DFT results

With r2SCAN-D4//rev-vdW-DF2, we obtain for gaseous Zr2(NMe2)8 in the saturated vapor over solid Zr2(NMe2)8 (molecular crystal, space group C2/c, 2 formula units per primitive cell, hypothetical packing copied from the Hf analogue) (remark: the same calculation in rev-vdW-DF2 missed its lab check on differences between like compounds; melting and decomposition are ignored; this method overstates metal-organics' vapor pressures, on average over tenfold; a very soft mode may overstate the entropy and pressure) a mole fraction at the temperature giving a vapor pressure of 1 Torr of 1.4e-09. With rev-vdW-DF2, we obtain for SiH3Cl* → SiH2Cl* + H* on CoSi(100) (Co/Si-terminated) with 3.2 nm⁻² of preadsorbed N,N'-dimethylacetamidinate (1.56 nm² cell, Me-amd: N,N'-dimethylacetamidinate) (remark: this method missed its lab check on clean surfaces' barriers; the layer rearranges into a lower form than its reference; the layer has a lower arrangement that the search missed; the surface itself rearranges; the layer rearranges into a higher form than its reference, and a lower one may exist) a reverse activation energy relative to the separately adsorbed products of 0.81 eV. With r2SCAN+rVV10, we obtain for the reaction ZrCp(NMe2)3 → Zr(C5H5)(NMe2)2* + NMe2* (dissociative adsorption) on bare alpha-quartz SiO2 (0001) with bridging-oxygen (siloxane) termination (1.44 nm² cell) (remark: this method missed its lab check on barriers; another bond may react more easily; may be largely strain; the saddle may be that of another motion) a barrier for the reverse step from an intermediate of 0.08 eV. With HSE06, we obtain for a substitutional Nb impurity in alpha-Ge (at the measured lattice, charge -1, spin 1, about Td symmetry, nucleus: Ge with 3 Ge at 2.44 Å and 1 Nb at 2.53 Å, 2.53 Å from the atom with the most spin, mean of 4 alike) (remark: the isotropic part lacks core polarization) a smallest-magnitude principal value of the ⁷³Ge hyperfine tensor of 17.0 MHz, a ⁷³Ge A-tensor principal component (second largest in magnitude) of 17.0 MHz and a principal component of A(⁷³Ge) with the largest absolute value of 18.3 MHz.